Calculated properties

Within DFT (r2SCAN), defect complex of an oxygen vacancy and an added fluorine atom near the a-HfO$_2$/a-Al$_2$O$_3$ heterointerface (5.0 Å into the a-Al$_2$O$_3$ from interface 1) (remark: one site in one model; includes a wider rearrangement of the stack; a lower state of another sort isn't counted; an unsure charge correction; a lower structure may be missing; not checked against measurements) is found to have an E$_{bind}$ (> 0 if bound) relative to interstitial F 5.5 Å into amorphous Al$_2$O$_3$, E$_F$ at VBM (a-HfO$_2$) of 2.37 eV and a fluorine binding energy with respect to interstitial F 5.5 Å into amorphous Al$_2$O$_3$ (positive = bound), Fermi level in the middle of the amorphous HfO$_2$ band gap of 2.37 eV.